crystal  symmetry  system  theory  remark  electron-wind coefficient K, the wind's effective charge times the resistivity (negative if pushed along the electron flow) (current along the jump) [μΩ cm]
cubic metallic rhodium  Fm-3m  exchange of a solute Pd atom with a neighboring Rh vacancy, 2.69 Å jump with fractional vector 0, 0.5, 0.5  r2SCAN + a wind-force scattering model  this method missed its lab check; the calculated sign isn't robust; its sign is often wrong in transition metals  -17